Simulation summary

r²SCAN on HSE06 geometries predicts that the Se(Si) defect in Si (charge +1, spin 1/2, about Td symmetry, nucleus: Se with 4 Si at 2.51 to 2.54 Å, part of the defect, 2.51 Å from the atom with the most spin) has a Voronoi spin population of the atom of 0.019 electrons.

r²SCAN on HSE06 geometries gives the C(Si)–V(Si) center in 4H-SiC (space group P6_3mc) (4H polytype, charge -3, spin 1/2, on the hexagonal site of Si and the quasi-cubic site of Si, about Cs symmetry, nucleus: C with 1 C at 1.67 Å and 3 Si at 1.92 to 1.94 Å, 2.6 Å from the atom with the most spin, mean of 2 alike) a Voronoi spin population of the atom of 0.015 electrons.